Calculated properties

Calculations on the complex formed by a phosphorus substitutional on silicon and hydrogen in an interstitial position in 4H-SiC (4H polytype, charge state 0, point group Cs) with PBEsol at r2SCAN's lattice yield a bond length H-P (at the defect) of 1.642 Å. With HSE06 hybrid DFT, we obtain for hydrogen in an interstitial position in ordered Hf0.5Zr0.5O2 [Pc] (total magnetic moment 0 μB for q = +1 and 1 μB for q = 0) (remark: one charge is never the lowest (negative U); the host also self-traps holes; such energies were too low in their lab check) a vertical emission energy if radiative (hole capture at charge 0) of 4.06 eV. With r2SCAN+rVV10, we obtain for the Pt(001)/P4mm-PbTiO3(001)/Pt(001) junction in short circuit (17 cation planes thick, ending in TiO2, fcc Pt strained to fit the film, abrupt single-domain model, with Hf in place of all the outermost cations at its top interface, polarized away from the top interface, planes counted from the interface that the polarization points away from) (remark: not checked against measurements) a mean cation Bader charge in cation plane 13 of 2.29 e, a mean cation Bader charge in cation plane 14 of 1.43 e, a mean cation Bader charge in cation plane 15 of 2.28 e, a mean cation Bader charge in cation plane 16 of 1.43 e and a mean cation Bader charge in cation plane 17 of 2.12 e. Calculations on MoAl3 [C2/m] with r2SCAN+rVV10//rev-vdW-DF2 yield a harmonic enthalpy of formation at 298 K of -0.346 eV/atom. With ωB97M-V//PBE0-D3(BJ), we obtain for the gas-phase reaction InH2(iBu) → InH3 + Me2C=CH2 (remark: not checked against measurements) an activation enthalpy at 298 K (one step) of 126.5 kJ/mol, a Gibbs energy of activation at 298 K and 1 bar (one step) of 131 kJ/mol, a Gibbs energy of activation at 500 K and 1 bar (one step) of 133 kJ/mol and a Gibbs energy of activation at 700 K and 1 bar (one step) of 134 kJ/mol. Calculations on vacancy-containing Hf0.25Zr0.75O2, antipolar o-phase (Pbca), 4.69% of O lattice sites unoccupied without compensation (relaxed lattice parameters and positions (zero stress), one Zr24Hf8O61 SQS, no configurational averaging) with DFT-LDA (remark: not checked against measurements) yield a shortest edge of the pseudocubic cell of 4.979 Å, a middle edge of the pseudocubic cell of 4.988 Å and a longest edge of the pseudocubic cell of 5.203 Å. With PBEsol on rescaled r2SCAN geometries, we obtain for F bound to the Rh vacancy in RhAl [Pm-3m] (F adjacent to 2 Al, relative to the defect-free crystal and gas-phase F2, pure Rh as reservoir for the removed Rh) (remark: not checked against measurements) a solution energy (without zero-point energy) of 0.02 eV and a solution energy (with zero-point energy from r2SCAN) of 0.03 eV. Calculations on the Mo2N(001) slab (β phase, Mo/N termination) with MoO2(NH2)Br adsorbed with rev-vdW-DF2 yield a net Bader charge on the adsorbate of -1.41 e, a work function change on adsorption (one adsorbate per 1.08 nm²) of 0.18 eV and a highest harmonic wavenumber of the adsorbate of 3448 cm-1. With B3LYP-D4/C-PCM with 12 explicit outer waters, we obtain for [Fe(NH3)4(H2O)2]²⁺(aq) (octahedrally coordinated, four unpaired electrons, S = 2) (remark: a species may have a lower form) a mean bond length from Fe to ammonia of 2.207 Å, a mean bond length from Fe to water of 2.253 Å, a number of hydrogen bonds donated to the outer waters of 7 and a number of hydrogen bonds accepted from the outer waters of 1. With harmonic transition-state theory on RPBE//rev-vdW-DF2, we obtain for the reaction MoCl4* + H* → MoCl3* + HCl* on Mo(110) precovered with 5.3 H per nm² (1.12 nm² cell) (remark: it may split as it lands; no saddle, and the path may rise further; may be too fast, as any rise to the separated fragments isn't counted) a log10 of the forward rate constant in s⁻¹ (200 °C, per site at unit coverages) of -11.3, a log10 of the forward rate constant in s⁻¹ (300 °C, per site at unit coverages) of -6.7 and a log10 of the forward rate constant in s⁻¹ (400 °C, per site at unit coverages) of -3.5. With DFT (PBEsol), we obtain for half-Heusler MgNiBi (relaxed using the r2SCAN functional) a mean Fermi velocity of 7.23 ×10⁵ m/s. Calculations on the gas-phase oxidative addition Ru(dmbd)(CO)2 + SiH2Cl2 → RuH(SiHCl2)(dmbd)(CO)2 (dmbd: 2,3-dimethylbutadiene) with ωB97X-D3(BJ) (remark: the bond is only partly broken in the product) yield a reaction entropy at 298 K and 1 bar of -188.2 J/(mol K) and a zero-point contribution to the reaction enthalpy of 5.9 kJ/mol. Calculations on an O atom (bonded to 2 Ga and 2 Zn; to 2 Ga and 1 Zn without the defect; 3.73 Å from the defect) at interstitial H (charge +1; as a hydroxyl; nearest metals Zn at 2.5 Å, Zn at 2.5 Å, Zn at 2.5 Å, Zn at 2.9 Å and Ga at 2.9 Å) in amorphous Ga-Zn oxide (Ga:Zn = 1:2) with r2SCAN meta-GGA (remark: not checked against measurements; a learned potential made the glass; without the cell's charged background, about 0.2 eV higher per unit of positive charge; with the core hole its sign may differ) yield an initial-state O 1s binding-energy shift (relative to its element's mean in the defect-free film) of 0.95 eV and an initial-state O 1s binding-energy shift (relative to the same atom without the defect) of 0.67 eV. With r2SCAN meta-GGA, we obtain for an O atom (neighbours Zn at 1.92 Å (which has 4 O), In at 2.03 Å (4 O), In at 2.09 Å (6 O); 3.18 Å from the defect) at an O vacancy (charge +1; the missing O was bonded to 1 In and 2 Zn; nearest metals Zn at 1.6 Å, In at 2.0 Å, Zn at 2.5 Å, Zn at 3.3 Å and Zn at 3.4 Å) in a-In–Ga–Zn–O with cation ratio In:Ga:Zn = 2:1:3 (remark: a learned potential made the glass; the structure isn't a minimum in HSE06; it may ionize in a larger cell; this form is never the stable one in HSE06) a net s spin on the atom (in its PAW sphere) of 0.006 electrons and a net p spin on the atom (in its PAW sphere) of 0.070 electrons. Calculations on the first transition state in the aqueous oxidation of the Si-Si bond of SiH3-SiH3 (a cluster model of silicon) by HO2⁻ (3 further explicit waters, etchant at 1 mol/L, multistep oxidation; at this point: Si-O forms) with B3LYP-D4/C-PCM yield a Si-Si distance (bond to the leaving group) of 2.341 Å and a magnitude of the imaginary frequency of 64 cm-1. With r2SCAN+rVV10, we obtain for an unsupported (001) nanosheet comprising 4 cationic layers of orthorhombic Pca21-ZrO2 (polar axis c, each side gains 2 H2O for every 27 Å² cell, face names follow the film's polarization when cut) (remark: not checked against measurements; the film left that phase as it relaxed, and what it became depends on the search) a change from the bulk in the spacing between cation layers 1 and 2 (counted from the polarization's positive face) of 8.3 %, a change from the bulk in the spacing between cation layers 2 and 3 (counted from the polarization's positive face) of -6.1 % and a change from the bulk in the spacing between cation layers 3 and 4 (counted from the polarization's positive face) of 8.2 %. Calculations on the gas-phase dissociative ionization e⁻ + BMe2(OiPr) → BMe2⁺ + OiPr + 2 e⁻ with B2GP-PLYP-D3(BJ)//ωB97X-D3(BJ) (remark: not checked against measurements) yield a thermochemical threshold energy at 0 K of 11.88 eV. With HSE06 hybrid DFT, we obtain for an adatom of Bi on free-standing monolayer 2H-MoTe2 (remark: such sites, shapes and spins missed their lab check) a net spin moment (charge +1) of 2 μB, a distance from the Bi atom to its nearest neighbour, Te (charge +1) of 2.87 Å, a height of the Bi atom above the sheet's outer atomic plane (charge +1) of 2.71 Å, a Bader charge of the Bi atom (charge +1) of 0.41 e, a net spin moment (charge 0) of 3 μB and a net spin moment (charge -1) of 0.0 μB. Calculations on gaseous CHBr (name: bromomethylene) with ωB97X-D3(BJ) (remark: a ground state's spin is unsure) yield a harmonic wavenumber (mode 1 of 3 in ascending order) of 722 cm-1, a harmonic wavenumber (mode 2 of 3 in ascending order) of 1023 cm-1 and a harmonic wavenumber (mode 3 of 3 in ascending order) of 2998 cm-1. Calculations on gaseous Hf(NH2)2⁺ (doublet, cation of: diamidohafnium) with ωB97X-D3(BJ) yield a Hf-N distance (center to ligand) of 1.955 Å and a N-Hf-N angle of 110 degrees. With r2SCAN+rVV10, we obtain for the polar Pca2₁ phase of Hf0.5Zr0.5O2 with 6.25 cat.% Gd and compensating vacancies on 1.56% of O sites ((111)-oriented film at -1% epitaxial strain, biaxial, one Hf15Zr15Gd2O63 special quasirandom structure, uniform switching through the t-phase) (remark: the tetragonal structure is distorted) a mean travel of the anions relative to the cations of 0.549 Å and an effective charge of an anion over its travel of -1.96 e. With ωB97M-V//ωB97X-D3(BJ), we obtain for gaseous (CH3)2CHNCHN (remark: not checked against measurements) an adiabatic electron affinity of 1.91 eV. With ωB97M-V/SMD//B3LYP-D4, we obtain for the second intermediate in the aqueous cleavage of the Si-O bond of Si(OH)3-OCH3 (a cluster model of deposited SiO2) by HF (3 further explicit waters, etchant at 1 mol/L, associative path; at this point: adduct) a Si-O Wiberg bond order (bond to the leaving group) of 0.39, an intrinsic atomic orbital charge on the central Si of 1.93 e, an intrinsic atomic orbital charge on the leaving O of -0.58 e and a Si-F Wiberg bond order (new bond) of 0.52. Calculations on the SiCl2⁻/SiCl2(thf) DEA channel (gas phase, intact THF as the neutral fragment) (thf: tetrahydrofuran) with r2SCAN-D4//ωB97X-D3(BJ) (remark: not checked against measurements) yield a thermochemical threshold energy at 0 K of -0.53 eV. Calculations on an O atom (bonded to 2 In and 1 Ga at 1.83 to 2.13 Å) in amorphous InGaZnO4 with a low mass density of 4.75 g cm⁻³ (defect-free, melt-quenched sample 8) with LAK on r2SCAN geometries (remark: such values missed their lab check; a learned potential made the glass) yield a quadrupole coupling C_Q of ¹⁷O of 3.79 MHz. With rev-vdW-DF2, we obtain for the CH2CHCH2* + O* → CH2CHCH* + OH* step on the (211) surface of Ir (remark: this method missed its lab check) an activation barrier from the separately adsorbed reactants of 1.75 eV. Calculations on TiO2 in its rutile form ((110) film at +2% biaxial strain, space group Ima2, the ideal rutile cell's axes a ≤ b) with DFT (PBEsol) (remark: not checked against measurements; functionals disagree on how polar it is; undoped rutile TiO2 comes out much too soft) yield a mean polar displacement of Ti along a of 0.000 Å, a mean polar displacement of Ti along b of 0.000 Å and a mean polar displacement of Ti along c of 0.042 Å. Calculations on Y-substituted wurtzite Al0.67Sc0.33N (8.33% cation-site substitution) ((0001)-oriented film at +2% biaxial strain, single Al28Sc16Y4N48 special quasirandom structure, monodomain) with DFT-LDA (remark: not checked against measurements) yield a piezoelectric constant e33 of 3.86 C/m², a piezoelectric constant e31 of -0.88 C/m², a piezoelectric constant e15 of -0.16 C/m² and a piezoelectric constant e31,f of a clamped film of -4.91 C/m². With r2SCAN+rVV10, we obtain for the reaction Hf(NMe2)4 → C8H23HfN4* + H* (by C-H scission; Hf(NMe2)4 = tetrakis(dimethylamido)hafnium) at a full inhibitor layer of butanal (bound by butanal → C4H7O* + ½ H2; 3.8 per nm²) on clean (0001) surface of ruthenium (A = 1.57 nm² per cell) a Bader charge of the reacting Ru atom at the transition state of 0.01 e, a Bader charge of the reacting C atom at the transition state of 0.60 e and a Bader charge of the reacting H atom at the transition state of -0.17 e. With ωB97M-V//ωB97X-D3(BJ), we obtain for gaseous Ir(CO)3(NO) (name: tricarbonyl(nitrosyl)iridium) a root-mean-square radius of the orbital emptied by vertical ionization of 1.9 Å. With r2SCAN meta-GGA, we obtain for interstitial H in CoSi [P213] a relaxation volume (216-site supercell) of 2.6 Å³, a distance from the defect atom to the nearest Co atom of 1.65 Å and a Bader charge of the H defect atom of -0.28 e. With r2SCAN + Landauer transport, we obtain for Co_Al at the Σ5(310)[001] STGB in RuAl (CsCl structure) (solute concentration per unit boundary area: 1.18 nm⁻²) (remark: this method missed its lab check on pure metals' clean boundaries; the functionals differ widely on the added resistance; what a magnetic solute adds depends strongly on the functional; may not be converged) a specific resistance of one spin channel alone (spin up) of 4.99 fΩ m² and a specific resistance of one spin channel alone (spin down) of 5.15 fΩ m².